1. a-InGaZnO<sub>4</sub> at a low density of 5.53 g/cm³, In atom (bonded to 4 O; to 5 O without the defect; 2.83 Å from the defect) at an O vacancy holding one H (charge +1; as H on metal; the missing O was bonded to 3 In and 1 Zn; nearest metals In at 1.8 Å, In at 2.5 Å, In at 2.8 Å, In at 2.9 Å and Zn at 3.0 Å): r²SCAN (remark: such values missed their lab check, which had only other elements; a learned potential made the glass; the sign means little, as η is near 1) ¹¹⁵In quadrupolar coupling constant C_Q -190 MHz, η (EFG) 0.98
2. amorphous SiO2 with 4.1 OH per nm², reaction O-H* + Hf(MeCp)2Me(OMe) → O-Hf(MeCp)2Me* + MeOH (Hf(MeCp)2Me(OMe) = methoxo(methyl)bis(methylcyclopentadienyl)hafnium) at a full inhibitor layer of acetic acid (bound by AcOH + OH* → C2H3O2* + H2O; 3.4 per nm²), 1.45 nm² cell, gas at 10 Pa: transition-state theory on HSE06-D3(BJ)//r²SCAN+rVV10 (remark: not checked against measurements; a spectator ligand has slipped on or left its metal; from a constrained structure, not a true saddle; one patch of a glass that a learned potential made; the slab has a lower form; with estimated vibrations) common logarithm of the net per-site reaction rate in s⁻¹ at 150 °C, competition from other reactions ignored -20.8, common logarithm of the net per-site reaction rate in s⁻¹ at 250 °C, competition from other reactions ignored -17.7, common logarithm of the net per-site reaction rate in s⁻¹ at 350 °C, competition from other reactions ignored -15.7